DFT results

According to DFT-PBEsol, the (11-20) InAl4N2P3 surface in R3m, no. 160 (film thickness 5.5 Å) has an electron affinity of 4.6 eV.
According to DFT-r2SCAN, the (110) SrHN surface in Pnma, no. 62 (film thickness 10.4 Å) has an electron affinity of 1.3 eV.
At the DFT-r2SCAN level, the (100) K5H4F surface in Immm, no. 71 (film thickness 3.9 Å) shows an electron affinity of 0.5 eV.
At the r²SCAN+rVV10 level, the (010) Mg2Nb2O7 surface in C2/m, no. 12 (film thickness 4.4 Å) shows an electron affinity of 2.6 eV.
At the r²SCAN+D3(BJ)-ATM level, the (010) K2AuAgO4 surface in Amm2, no. 38 (film thickness 8.6 Å) shows an electron affinity of 3.3 eV.
According to r²SCAN+SOC, the (001) CsBr3 surface in Pnma, no. 62 (film thickness 14.3 Å) has an electron affinity of 4.0 eV.
According to mBEEF, the (11-20) MgPbSe2 surface in R3m, no. 160 (film thickness 12.0 Å) has an electron affinity of 3.2 eV.
At the DFT (LDA) level, the (10-11) surface of CdO in P63/mmc (8.2 Å film) shows an electron affinity of 5.8 eV.
At the DFT-r2SCAN level, a neutral F vacancy (V_F) (site 1 of 6) in a sheet of CaSb2F12 (supercell of 30 atoms) (remark: doubtful) shows an electron affinity of 7.0 eV.
At the DFT-HSE06 level, the (010) Na2Li2NpO5 surface in Cm, no. 8 (film thickness 6.7 Å) shows an electron affinity of 1.8 eV.
According to DFT (LDA), the (010) ordered CdS0.75Te0.25 surface in Cm, no. 8 (film thickness 10.6 Å) has an electron affinity of 4.6 eV.
At the N12-SX level, the (001) IrPTe surface in P21/c, no. 14 (film thickness 9.1 Å) shows an electron affinity of 4.3 eV.